Simulation summary

Pt4Ag, (101) slab, approximately 10 Å thick, {531} in cubic notation by BEEF-vdW → theoretical band gap 0.00 eV
Ta2VO6 (#12), (010) surface, 7.4 Å thick film by r2SCAN (remark: doubtful: two programs disagree under PBEsol) → net magnetization 0.33 Bohr magnetons per atom
RbTlIn2I3Cl (#6) by PBEsol → atomic volume 39.9 Å^3/atom
Na2CdSiSeS3 (#8) by PET-OMAD-S (machine-learned potential) → atomic volume 21.0 Å^3/atom
FrK2CrO4 (#121), (100) surface, 12.7 Å thick film by HSE06 → net magnetization 0.12 Bohr magnetons per atom
Tl2Au4S3 (#59), neutral sulfur on the gold site (S(Au)) (site 1 of 2), vs. pure elements, 36 atoms/cell by HSE06 → formation energy 1.65 eV
Ca2RhAl3 (#166) by mBEEF → mean density of states in a window of roughly ±0.4 eV centred on EF 0.478 states/eV per atom
ZrMnGe, (001) slab, around 14 Å in thickness, indices relative to the ordered structure's axes, outermost Zr exchanged for Ti by SOGGA → workfunction 4.06 eV